DFT results

monoclinic Zr8N3O2 (C2/m, No. 12), Hf atom occupying a Zr lattice site (Hf_Zr) (next to 2 N and 2 O), sublattice concentration 1/16 by HSE12s => near-Fermi-level density of states (DOS, window half-width ≈ 0.4 eV) 0.386 states/eV per atom
monoclinic Fe3Pt4Ni2 (C2/m, No. 12), (100) facet, film thickness 15.7 Å by PBEsol => magnetization M 1.27 μ_B/atom
tetragonal Pb4SnS5 (I4/m, No. 87), (110) facet, film thickness 6.6 Å by r2SCAN+rVV10 => electron affinity χ 3.15 eV
D022 vanadium trialuminide, W atom occupying an Al lattice site (W_Al) (site 2 of 2), x_W = 16.7% by r2SCAN => near-Fermi-level density of states (DOS, window half-width ≈ 0.4 eV) 0.578 states/eV per atom
tetragonal Ni4InSn6 (I-42m, No. 121), (001) facet, film thickness 14.1 Å by SCAN+rVV10 => near-Fermi-level density of states (DOS, window half-width ≈ 0.2 eV) 0.441 states/eV per atom
tetragonal Ta4NbC4 (I4/m, No. 87) by SOGGA => near-Fermi-level density of states (DOS, window half-width ≈ 0.4 eV) 0.364 states/eV per atom
trigonal Ti2SnS6 (P-31m, No. 162), In atom occupying a Ti lattice site (In_Ti), sublattice concentration 1/6 by rev-vdW-DF2 => near-Fermi-level density of states (DOS, window half-width ≈ 0.4 eV) 0.326 states/eV per atom
tetragonal In7AsSb6 (I-4m2, No. 119), Cd atom occupying an In lattice site (Cd_In) (site 2 of 4), sublattice concentration 1/14 by HSE06 => calculated ε(lowest unoccupied) − ε(highest occupied) 0.000 eV
tetragonal Ti2Co (I4/mmm, No. 139), (100) facet, film thickness 11.8 Å by BEEF-vdW => electron work function 3.91 eV
rhombohedral ordered Cd0.5Zn1.5SnO4 (R-3m, No. 166), neutral O-site vacancy (V_O) (next to 1 Sn and 3 Zn), 28-atom supercell by HSEsol => calculated width of the largest electronic gap close to EF 1.213 eV, calculated ε(lowest unoccupied) − ε(highest occupied) 1.213 eV
MgCu2-type CePt2 by MVS => near-Fermi-level density of states (DOS, window half-width ≈ 0.4 eV) 0.940 states/eV per atom, spin polarization ratio near the Fermi energy 46.04 %, largest local spin magnetic moment μ_spin 1.073 μ_B
triclinic NbSe2ICl (P-1, No. 2), neutral antisite I on the Cl sublattice (I_Cl), supercell size: 30 atoms, reference: pure elements by rVV10 => E_f 0.95 eV
Ta2V2C3 (C2/m), (001) surface, 10.0 Å film by r2SCAN => near-Fermi-level density of states (DOS, window half-width ≈ 0.2 eV) 0.490 states/eV per atom
tetragonal SrGaAlS4 (P4/nbm, No. 125), (101) facet, film thickness 9.2 Å by PBEsol => surface energy σ 0.73 J/m^2
trigonal PNO (P32, No. 145), C atom occupying a N lattice site (C_N), x_C = 16.7% by evGW0@r2SCAN => calculated width of the largest electronic gap close to EF 3.431 eV, calculated ε(lowest unoccupied) − ε(highest occupied) 2.835 eV
hexagonal CaCo6Sb4 (P-6m2, No. 187) by r2SCAN => near-Fermi-level density of states (DOS, window half-width ≈ 0.4 eV) 0.565 states/eV per atom, spin polarization ratio near the Fermi energy -18.80 %, largest local spin magnetic moment μ_spin 0.982 μ_B
monoclinic Sr3Al2P4 (C2/c, No. 15) by HSE06 => calculated width of the largest electronic gap close to EF 1.974 eV, calculated ε(lowest unoccupied) − ε(highest occupied) 1.974 eV
triclinic InHS (P-1, No. 2), Sb atom occupying a S lattice site (Sb_S), sublattice concentration 1/8 by rVV10 => substitution energy 2.32 eV
orthorhombic BeCdSe2 (Pna21, No. 33), Bi atom occupying a Se lattice site (Bi_Se) (site 1 of 2), sublattice concentration 1/16 by r2SCAN+D3(BJ)-ATM (remark: doubtful: it includes the strain energy of another functional's geometry) => substitution energy 3.40 eV
tetragonal LaRuGe (P4/nmm, No. 129), (100) facet, film thickness 4.3 Å by LDA => electron work function 3.62 eV
trigonal RuNiCu (P3m1, No. 156) by PBEsol => near-Fermi-level density of states (DOS, window half-width ≈ 0.4 eV) 1.194 states/eV per atom
tetragonal ThFe2Ge2 (I4/mmm, No. 139), neutral antisite Fe on the Ge sublattice (Fe_Ge), 25-atom supercell by r2SCAN => near-Fermi-level density of states (DOS, window half-width ≈ 0.4 eV) 0.839 states/eV per atom, spin polarization ratio near the Fermi energy -40.64 %, cell spin magnetic moment 23.6 μ_B, largest local spin magnetic moment μ_spin 2.367 μ_B
orthorhombic MgZn2O3 (C2221, No. 20), (110) facet, film thickness 12.9 Å by r2SCAN => surface energy σ 1.94 J/m^2
NbTi3Si3Ge (Pm) by HSE06 => near-Fermi-level density of states (DOS, window half-width ≈ 0.4 eV) 0.407 states/eV per atom
tetragonal MgTiPd14 (P4/mmm, No. 123), neutral Pd-site vacancy (V_Pd) (site 1 of 5), supercell size: 32 atoms, reference: pure elements by PBEsol => E_f 1.52 eV
hexagonal VNbCSn (P-6m2, No. 187), neutral vanadium-site vacancy (v_V), 32-atom supercell by PBEsol => near-Fermi-level density of states (DOS, window half-width ≈ 0.4 eV) 0.612 states/eV per atom
orthorhombic ordered Hf0.25Zr0.75As0.125P0.875 (Fmm2, No. 42), near configuration by r2SCAN => near-Fermi-level density of states (DOS, window half-width ≈ 0.4 eV) 0.431 states/eV per atom
monoclinic Zr2TiN2 (C2/m, No. 12), (001) facet, film thickness 11.3 Å by optB88-vdW (remark: doubtful: the pseudopotential, basis or grid may have caused an error) => electron work function 3.11 eV
RhGaSe3, sheet by HSE06 => electron affinity χ 4.47 eV
Mg2FeO4 (I41/amd), neutral Fe vacancy, 28-atom cell, from the pure elements by LDA (remark: doubtful: it includes the strain energy of another functional's geometry) => E_f 7.99 eV
tetragonal Sc2Ti2CBi2 (I4/mmm, No. 139), (001) facet, film thickness 7.4 Å by PET-MAD-S 1.6 (machine-learned potential) => surface energy σ 0.50 J/m^2
cubic Mg6SiO8 (Fm-3m, No. 225), Sb atom occupying a Mg lattice site (Sb_Mg), sublattice concentration 1/12 by PBEsol+D3 (remark: doubtful) => calculated width of the largest electronic gap close to EF 1.736 eV, calculated ε(lowest unoccupied) − ε(highest occupied) 0.000 eV